When substitutional antimony on an ruthenium site in a-Ru₅₀Zr₅₀ (mean over sites) is calculated with PBEsol on r²SCAN geometries (remark: not checked against measurements; a learned potential made the glass; some hops differ from the host atom's; sites were chosen for an easy hop of the host's atom), the binding energy to a neighboring Ru vacancy (positive = attractive) is 0.13 eV.
When P on Ru's site in amorphous Ru80P20 (mean over sites) is calculated with RPBE on r²SCAN geometries (remark: not checked against measurements; a learned potential made the glass; some hops differ from the host atom's; sites were chosen for an easy hop of the host's atom), the binding energy to a neighboring Ru vacancy (positive = attractive) is 0.15 eV.